Sc2RuPd (P4/mmm), on the lattice of Sc2RuNi | r2SCAN (remark: doubtful) | Fermi velocity averaged over the Fermi surface: 5.385 10⁵ m/s
InVO<sub>4</sub> (indium vanadate) (Cmcm) | PBEsol | mean high-frequency relative permittivity: 4.138 | zero-frequency electronic refractive index (directional average): 2.034
Mo-Cr compound MoCr<sub>7</sub> (I4/mmm), (001)-plane biaxial strain: +2%, cell clamped out of plane | HSE06 (remark: without LO-TO splitting) | ω<sub>max</sub>(Γ): 354 1/cm
Na<sub>3</sub>Sr<sub>3</sub>P<sub>2</sub>Sb (P-62m) | r2SCAN | average κ<sub>L</sub> at 300 K: 1.859 W/(m·K) | basal-plane (⊥ c) lattice thermal conductivity at T = 300 K: 1.828 W/(m·K) | κ<sub>L</sub>,c(300 K): 1.923 W/(m·K) | isotopically pure lattice thermal conductivity κ<sub>pure</sub> at 300 K, averaged over x, y and z: 1.862 W/(m·K)
lanthanum cobalt nickel selenide La<sub>2</sub>CoNiSe<sub>6</sub> (R-3) | PBEsol | electronic density of states near the Fermi level (within about 0.2 eV): 0.601 states/eV per atom | isotropic shear modulus μ (Hill approximation): 18.95 GPa | VRH Young's modulus: 53.19 GPa | elastic tensor component C<sub>11</sub>: 129.1 GPa | elastic tensor component C<sub>12</sub>: 90.57 GPa | elastic tensor component C<sub>13</sub>: 72.12 GPa
titanium platinum silicide TiPtSi (F-43m), (001) in-plane biaxial strain of -0.5% | r2SCAN | crystal density: 8.937 g/cc | mean nearest-neighbour (NN) spacing: 2.538 angstrom | smallest first-neighbour distance of platinum: 2.538 angstrom | d<sub>max</sub> from Pt to its first coordination shell: 2.538 angstrom | (001) out-of-plane strain: 0.581 %
Ti-Pd compound TiPd<sub>2</sub> (I4/mmm), +2% uniaxial deformation along [100] | LDA | electronic density of states near the Fermi level (within about 0.2 eV): 0.597 states/eV per atom | Fermi velocity averaged over the Fermi surface: 3.540 10⁵ m/s | uniaxial stress σ (positive in tension): -3.003 GPa
LiY2O3H (Immm) | HSE06 | ΔH<sub>f</sub>: -2.71 eV/atom